DFT results

(11-20)-oriented HfTeH2 surface (space group R3m), 8.9 Å thin film by HSE06 → ionization potential 5.16 eV